Calculated properties

When an N vacancy near the interface of SiO2 on Si3N4 (model 2) (within a-SiO2, 0.4 Å beyond interface 2, first shell of 3 Si) is calculated with HISS (remark: one site in one model; includes a wider rearrangement of the stack; the defect moves or rebonds away from this site; the same calculation in HSE06 missed its lab check), the +1/-1 trap level above the valence band edge of amorphous Si3N4 is 2.97 eV.